Cs₃TaS₄ (space group #217) / a learned potential, harmonic, on a structure that the potential relaxed and DFT didn't / lowest optical phonon at Γ (negative if imaginary) by a learned potential 35 cm⁻¹ / highest phonon at Γ without the LO shift by a learned potential 423 cm⁻¹ / lowest phonon among the waves that double the cell (negative if imaginary) by a learned potential -29 cm⁻¹ / most imaginary phonon (negative, or 0 if there is none) by a learned potential -29 cm⁻¹ / top of the phonon spectrum by a learned potential 425 cm⁻¹
cadmium silicon diarsenide (CdSiAs<sub>2</sub>) (space group I-42d, tetragonal) / PET-OMAD, harmonic (on a structure that the potential relaxed and DFT didn't) / lowest optical phonon at Γ (negative if imaginary) by a learned potential 43 cm⁻¹ / highest phonon at Γ without the LO shift by a learned potential 378 cm⁻¹ / lowest phonon among the waves that double the cell (negative if imaginary) by a learned potential 43 cm⁻¹ / most imaginary phonon (negative, or 0 if there is none) by a learned potential 0 cm⁻¹ / top of the phonon spectrum by a learned potential 398 cm⁻¹ / mean phonon frequency by a learned potential 192 cm⁻¹
Au3TlBi2 (space group P-6m2) / PET-MAD, harmonic (on a structure that the potential relaxed and DFT didn't) / lowest optical phonon at Γ (negative if imaginary) by a learned potential 26 cm⁻¹ / highest phonon at Γ without the LO shift by a learned potential 127 cm⁻¹ / lowest phonon among the waves that double the cell (negative if imaginary) by a learned potential 14 cm⁻¹ / most imaginary phonon (negative, or 0 if there is none) by a learned potential 0 cm⁻¹ / top of the phonon spectrum by a learned potential 149 cm⁻¹ / mean phonon frequency by a learned potential 66 cm⁻¹
BiCs<sub>3</sub>O<sub>4</sub> (space group Pmn2<sub>1</sub>, orthorhombic) / a learned potential, harmonic, on a structure that the potential relaxed and DFT didn't / lowest optical phonon at Γ (negative if imaginary) by a learned potential -16 cm⁻¹ / lowest phonon among the waves that double the cell (negative if imaginary) by a learned potential -26 cm⁻¹ / most imaginary phonon (negative, or 0 if there is none) by a learned potential -26 cm⁻¹ / top of the phonon spectrum by a learned potential 656 cm⁻¹
BaBe2(PO4)2 (space group P21/c), element: Ba / a learned potential, harmonic, on a structure that the potential relaxed and DFT didn't / lowest optical phonon at Γ (negative if imaginary) by a learned potential 73 cm⁻¹ / highest phonon at Γ without the LO shift by a learned potential 1218 cm⁻¹ / lowest phonon among the waves that double the cell (negative if imaginary) by a learned potential 55 cm⁻¹ / most imaginary phonon (negative, or 0 if there is none) by a learned potential 0 cm⁻¹ / top of the phonon spectrum by a learned potential 1252 cm⁻¹ / mean phonon frequency by a learned potential 552 cm⁻¹
LiH<sub>3</sub>SO<sub>5</sub> (space group Cc, monoclinic) / a learned potential, harmonic, on a structure that the potential relaxed and DFT didn't / lowest optical phonon at Γ (negative if imaginary) by a learned potential 28 cm⁻¹ / highest phonon at Γ without the LO shift by a learned potential 3104 cm⁻¹ / lowest phonon among the waves that double the cell (negative if imaginary) by a learned potential 21 cm⁻¹ / most imaginary phonon (negative, or 0 if there is none) by a learned potential 0 cm⁻¹ / top of the phonon spectrum by a learned potential 3119 cm⁻¹ / mean phonon frequency by a learned potential 866 cm⁻¹
CaHg6Ge2 (space group P4/mmm), element: Ca / PET-MAD, harmonic, on a structure that the potential relaxed and DFT didn't / lowest optical phonon at Γ (negative if imaginary) by a learned potential -23 cm⁻¹ / highest phonon at Γ without the LO shift by a learned potential 222 cm⁻¹ / lowest phonon among the waves that double the cell (negative if imaginary) by a learned potential -45 cm⁻¹ / most imaginary phonon (negative, or 0 if there is none) by a learned potential -45 cm⁻¹ / top of the phonon spectrum by a learned potential 234 cm⁻¹
Pb<sub>2</sub>Cd<sub>2</sub>Ba (space group I4/mmm, tetragonal), element: Ba / PET-MAD, harmonic, on a structure that the potential relaxed and DFT didn't / lowest optical phonon at Γ (negative if imaginary) by a learned potential 32 cm⁻¹ / highest phonon at Γ without the LO shift by a learned potential 152 cm⁻¹ / lowest phonon among the waves that double the cell (negative if imaginary) by a learned potential -5 cm⁻¹ / top of the phonon spectrum by a learned potential 155 cm⁻¹